{"formula": "Na5Eu4Si4O16F", "sg": "I-4", "xc": "DFT (r2SCAN)", "stiffness matrix element C16 [GPa]": -2.0}
{"formula": "InAg₂SbS₄", "sg": "Pmn2₁", "xc": "r2SCAN+rVV10", "calculated min. direct gap (incl. SOC) [eV]": 1.55}
{"formula": "C₃H₆F₃O₃SSe₂", "sg": "P-1", "xc": "r2SCAN+rVV10", "principal component of the electric field gradient at the sulfur site [×10²¹ V/m²]": 2.68, "(Vxx − Vyy)/Vzz at the S site": 0.06, "S quadrupolar coupling magnitude [MHz]": 4.49, "highest S NQR frequency [MHz]": 2.25}
{"formula": "K₆I₅Br", "sg": "C2/m", "xc": "r2SCAN+rVV10", "V/N [Å³ per atom]": 42}
{"formula": "YPb₂KBr₈", "sg": "P2/m", "xc": "r2SCAN+rVV10", "nearest-neighbour bond length d(Y–Br) [Å]": 2.79, "nearest-neighbour bond length d(Pb–Br) [Å]": 2.94, "nearest-neighbour bond length d(K–Br) [Å]": 3.16}
{"formula": "BiEr₂K₃Te₆", "sg": "C2/m", "xc": "hybrid DFT (HSE06)", "remark": "4f levels left out", "calculated minimum vertical gap between the valence and conduction bands [eV]": 2.98}
{"formula": "HfTaB3", "sg": "Cmcm", "xc": "DFT (r2SCAN)", "density of states at the Fermi level with spin-orbit coupling [per eV per atom]": 0.13, "cohesive energy with SOC [eV/atom]": 7.40}
{"formula": "GaMoMn₂", "sg": "P4/mmm", "xc": "DFT (r2SCAN)", "Im ε_inter at ħω = 3 eV": 21, "Im ε_inter at ħω = 5 eV": 12}
{"formula": "CaScSi2", "sg": "Amm2", "xc": "DFT (r2SCAN)", "resistivity–mean free path product along the worst axis [×10⁻¹⁶ Ω m²]": 80.6}
{"formula": "ScZrB4", "sg": "P6/mmm", "xc": "DFT (r2SCAN)", "V/N [Å³ per atom]": 10}
{"formula": "Cr₂FeBiO₈", "sg": "C2/m", "xc": "r2SCAN+U", "Fe-projected spin moment magnitude from a calculation with spin-orbit coupling [μB]": 3.95, "Cr-projected spin moment magnitude from a calculation with spin-orbit coupling [μB]": 1.72, "net μ_spin (SOC) [μB per formula unit]": 1.00}
{"formula": "CuCo3(PO4)4", "sg": "Pm", "xc": "r2SCAN+U", "V/N [Å³ per atom]": 11}